When a Ga atom (bonded to 5 O; 3.82 Å from the defect) at an O vacancy holding one H (charge +1; as H on metal; the missing O was bonded to 3 Ga; nearest metals Ga at 1.9 Å, Ga at 2.1 Å, Ga at 2.4 Å, Ga at 3.4 Å and Ga at 3.6 Å) in amorphous In-Ga oxide (In:Ga = 1:5) is calculated with r2SCAN meta-GGA (remark: such values missed their lab check; a learned potential made the glass; includes a lasting rearrangement of the glass), the quadrupole interaction constant C_Q of the ⁷¹Ga nucleus is 11.6 MHz and the electric-field-gradient (EFG) asymmetry η is 0.45.
When a Ga atom (bonded to 4 O; 3.07 Å from the defect) (the higher in coupling of 2 such) at an O vacancy (charge +2; the missing O was bonded to 2 Ga and 1 Zn; nearest metals Ga at 1.8 Å, Zn at 2.3 Å, Ga at 2.4 Å, Ga at 3.1 Å and Ga at 3.1 Å) in amorphous GaZnO_x (Ga/Zn = 2/1) is calculated with r2SCAN meta-GGA (remark: such values missed their lab check; a learned potential made the glass; the sign means little, as η is near 1), the quadrupole interaction constant C_Q of the ⁷¹Ga nucleus is 8.3 MHz and the electric-field-gradient (EFG) asymmetry η is 0.99.
When a Ga atom (bonded to 4 O; 2.49 Å from the defect) at interstitial H (charge -1; as H on metal; nearest metals In at 1.8 Å, Ga at 2.3 Å, Ga at 2.5 Å, In at 3.0 Å and In at 3.1 Å) in amorphous InGaO_x (In/Ga = 1/2) is calculated with LAK on r²SCAN geometries (remark: such values missed their lab check; a learned potential made the glass; usually not the lowest form at this charge), the quadrupole interaction constant C_Q of the ⁷¹Ga nucleus is 19.8 MHz.
When a Ga atom (bonded to 5 O; 2.44 Å from the defect) at an O vacancy holding two H (charge +2; as one H on metal and a hydroxyl; the missing O was bonded to 3 Ga; nearest metals Ga at 1.9 Å, Ga at 2.3 Å, Ga at 2.5 Å, Ga at 2.7 Å and Ga at 2.9 Å) in non-crystalline Ga2O3 is calculated with LAK on r²SCAN geometries (remark: such values missed their lab check; a learned potential made the glass), the quadrupole interaction constant C_Q of the ⁷¹Ga nucleus is -5.5 MHz.
When a Ga atom (bonded to 4 O at 1.82 to 1.87 Å) in amorphous Ga-Zn oxide (Ga:Zn = 1:1) (defect-free, quenched sample 4) is calculated with LAK on r²SCAN geometries (remark: such values missed their lab check; a learned potential made the glass), the quadrupole interaction constant C_Q of the ⁷¹Ga nucleus is -13.4 MHz.
When a Ga atom (bonded to 4 O at 1.83 to 1.89 Å) in a-InGaZnO4 model prepared by cooling at 3 K/ps (pristine, quenched model 6) is calculated with LAK on r²SCAN geometries (remark: such values missed their lab check; a learned potential made the glass), the quadrupole interaction constant C_Q of the ⁷¹Ga nucleus is 12.5 MHz.
When a Ga atom (bonded to 5 O at 1.87 to 2.12 Å) in amorphous Ga-Zn oxide (Ga:Zn = 5:1) (defect-free, quenched sample 5) is calculated with r²SCAN with semicore states (remark: such values missed their lab check; a learned potential made the glass), the quadrupole interaction constant C_Q of the ⁷¹Ga nucleus is -15.3 MHz.
When a Ga atom (bonded to 4 O; 3.20 Å from the defect) at two interstitial H from a split H2 (charge 0; as one H on metal and a hydroxyl; the metals nearest to either H are In at 1.9 Å, In at 2.4 Å, Ga at 2.4 Å, In at 2.5 Å and In at 2.9 Å) in amorphous InGaO_x (In/Ga = 3/1) is calculated with LAK on r²SCAN geometries (remark: such values missed their lab check; a learned potential made the glass), the quadrupole interaction constant C_Q of the ⁷¹Ga nucleus is 11.9 MHz.